First-principles data

Within rev-vdW-DF2, the band of the scissor of PH2 bonded to Si (one mode per cell) at the reacting site after the step PH3(g) → PH2* + H* (at the two atoms of one dimer (bare Si and bare C)) on (2×1) reconstruction of clean Si(001) (2.4 nm² surface cell) (remark: not checked against measurements; the product may have lower forms) is found to have an infrared intensity (per cell, field normal to the surface) of 2.0 km/mol.
The band of the rock of CH3 bonded to C (mixed with the O-C stretch of CH3 bonded to O; C-C stretch of CH2 bonded to C and Si; the higher in wavenumber of 2 such; one mode per cell) at the reacting site after the step O-H* + Si(nPr)(OMe)3 → O-Si(nPr)(OMe)2* + MeOH on SiO2 (amorphous, surface OH: 4.1 nm⁻²) (1.5 nm² surface cell) was studied in r2SCAN+rVV10 (remark: not checked against measurements; one small patch, and a learned potential made the glass; the product may have lower forms), where its infrared intensity (per cell, field normal to the surface) equals 0.0 km/mol.